Compound & Symmetry & System & Theory & Remark & Surface energy γ [J/m²] \\
\hline
Cr3N2 & R-3c & (0001) surface, 4.7 Å film & vdW-DF-C09 & doubtful: it includes the strain energy of another functional's geometry & 2.53 \\
CuBaBSe$_{3}$(100) surface & #12 & 15.4 Å thick film & rev-vdW-DF2 & doubtful: it includes the strain energy of another functional's geometry & 0.50 \\
Ti$_{3}$ZrN$_{2}$(010) surface & #38 & 3.5 Å thick film & r2SCAN+SOC & - & 2.30 \\
YWO4 & C2/c & (010) surface, 5.5 Å film & HISS & doubtful: it includes the strain energy of another functional's geometry & 0.85 \\
CuNiScMg(110) surface & #216 & 4.4 Å thick film & r2SCAN+rVV10 & - & 1.45 \\
Ca5Pd4Ag & P4/mmm & (101) surface, 10.3 Å film & HISS & doubtful: it includes the strain energy of another functional's geometry & 1.09 \\
half-Heusler IrTaGe(110) surface & - & 12.6 Å thick film & GGA-PBEsol & - & 2.63 \\
Tl3SeF & P21/m & (010) surface, 8.5 Å film & BEEF-vdW & doubtful: it includes the strain energy of another functional's geometry & 0.09 \\
Mo3Ge2Si4 & I4/mmm & (101) surface, 9.6 Å film & GGA-PBEsol & - & 2.55 \\
MnSr$_{2}$TeO$_{6}$(100) surface & #87 & 5.6 Å thick film & r²SCAN & not the ground state & 0.76 \\
Ni$_{2}$CoTe$_{2}$(110) surface & #72 & 10.3 Å thick film & HSE & doubtful: it includes the strain energy of another functional's geometry & 0.96 \\
SnTi$_{4}$C$_{2}$Se(11$\bar{2}$0) surface & #187 & 8.0 Å thick film & vdW-DF3-opt2 & doubtful: it includes the strain energy of another functional's geometry & 2.22 \\
Mo$_{4}$VTa$_{5}$(110) surface & #123 & 9.0 Å thick film & HSE & doubtful: it includes the strain energy of another functional's geometry & 2.83 \\
SnGe$_{4}$Se$_{4}$Te(11$\bar{2}$0) surface & #160 & 8.0 Å thick film & LAK & doubtful: it includes the strain energy of another functional's geometry & 0.12 \\
Cr$_{2}$V(010) surface & #63 & 18.2 Å thick film & DFT-LDA & doubtful: it includes the strain energy of another functional's geometry & 3.61 \\
Ag$_{3}$O$_{4}$(010) surface & #14 & 9.2 Å thick film & r²SCAN & - & 1.14 \\